DFT results

At the HSE06 level, Fe2P-type Pd2Ge shows a calculated energy gap of 0.0 eV. According to HSE06, C9H14GdN3O10 [P-1] has a calculated energy gap of 6.3 eV. According to r2SCAN+rVV10, Mg2Ga2SeS4 [P-3m1] has a calculated energy gap of 0.9 eV. At the HSE06 level, Ag2Cu(SeO3)2 [C2/m] shows a calculated energy gap of 2.8 eV. At the HSE06 level, C22H18Cu4I4N4S2 [P-1] shows a calculated energy gap of 2.2 eV. At the r2SCAN level, intermetallic VPt12Al3 [P4/mmm] shows a calculated energy gap of 0.0 eV. According to HSE06, the thallium cobalt oxide TlCo3O6 [C2/m] has a calculated energy gap of 2.5 eV. At the HSE06 level, Np6PuO12 [R-3] shows a calculated energy gap of 0.8 eV. At the r2SCAN level, the yttrium platinum silicide YPtSi3 [I4mm] shows a calculated energy gap of 0.0 eV. According to HSE06, K2Hf(OH)6 [R-3] has a calculated energy gap of 6.9 eV. According to HSE06, the thallium manganese tin chloride Tl2MnSnCl6 [R-3] has a calculated energy gap of 3.3 eV. At the HSE06 level, intermetallic LaMgRhSn2 [P4/nmm] shows a calculated energy gap of 0.0 eV. According to HSE06, intermetallic ZrCrAl [Amm2] has a calculated energy gap of 0.0 eV. According to HSE06, the sodium barium terbium bromide NaBaTbBr6 [P-31c] (remark: 4f levels left out) has a calculated energy gap of 5.6 eV. At the HSE06 level, boron trichloride (BCl3) [P63/m] shows a calculated energy gap of 5.9 eV. At the r2SCAN level, the scandium gold carbide Sc3AuC [Imma] shows a calculated energy gap of 0.0 eV. According to HSE06, C14H10F6N2 [P-1] has a calculated energy gap of 4.1 eV. According to HSE06, the lanthanum platinum phosphide LaPtP [I41md] has a calculated energy gap of 0.0 eV. According to HSE06, the neodymium yttrium chromium nitride NdYCrN4 [P21/m] (remark: 4f levels left out) has a calculated energy gap of 2.3 eV. At the HSE06 level, the francium palladium hydride FrPdH2 [Cmcm] shows a calculated energy gap of 0.0 eV. At the HSE06 level, chalcopyrite BeSnAs2 shows a calculated energy gap of 1.3 eV. At the r2SCAN+rVV10 level, C12H9ClN2O4S [Cc] shows a calculated energy gap of 2.2 eV. At the GW (G0W0@r2SCAN) level, RbCO2N5 [Cc] shows a calculated energy gap of 6.5 eV. At the HSE06 level, K6AtCl5 [C2/m] shows a calculated energy gap of 5.1 eV.